DFT results

Formula & Space group & Functional & Result \\
\hline
Li$_{3}$SbS$_{4}$ & Pmn2$_{1}$ & r2SCAN & hole mass parallel to the c-axis 2.0 m0; hole effective mass along [100] 2.0 m0; m$_{h}$* (∥ b) 4.4 m0 \\
BaSr$_{11}$Al$_{4}$O$_{16}$F$_{4}$ & P422 & r2SCAN & hole eff. mass (ab plane) 2.8 m0; hole mass parallel to the c-axis 1.6 m0 \\
BaGaSbO$_{5}$ & C2/c & r2SCAN & m* of holes at 7° from the c-axis 2.1 m0; hole effective mass at 7° from the normal to the bc plane 4.1 m0; m$_{h}$* (∥ b) 7.8 m0 \\
Tl$_{2}$SmHoS$_{4}$ & P2/m & r²SCAN+rVV10 & hole effective mass perpendicular to the ab plane 0.20 m0; m$_{h}$* (∥ b) 0.57 m0; hole effective mass along [100] 0.57 m0 \\
K$_{3}$PdIn$_{2}$O$_{6}$ & C2/m & r2SCAN & effective mass of holes at 3° to the a-axis 4.8 m0; hole eff. mass (3° from ab-plane normal) 47 m0 \\
FrAgMgS$_{2}$ & Cmme & r²SCAN+rVV10 & hole effective mass along [100] 0.36 m0; hole mass parallel to the c-axis 1.0 m0; m$_{h}$* (∥ b) 39 m0 \\
Ba2PaO3N & Immm & r2SCAN & hole effective mass along [100] 0.36 m0; m$_{h}$* (∥ b) 3.9 m0 \\
C$_{5}$H$_{6}$O$_{4}$S$_{3}$ & C2/c & r²SCAN+rVV10 & hole mass parallel to the c-axis 0.76 m0; m$_{h}$* (∥ b) 1.1 m0 \\